Calculated properties

Al2Hf2Mo3Ta (#5)
functional: r2SCAN
ΔE_f: -0.17 eV/atom

L12 TiCo3 (Pm-3m), -3.6% biaxial strain in the (111) plane
functional: MEAM (force field)
remark: without LO-TO splitting
highest phonon wavenumber at q = 0 (without LO–TO splitting): 323 1/cm